Computed values

tetragonal Bi1 Na1 [I4₁/amd]
functional: r²SCAN
V/N: 29.1 Å^3/atom

orthorhombic Mn2 O4 Sr1 [Ama2]
functional: r²SCAN+U
V/N: 11.8 Å^3/atom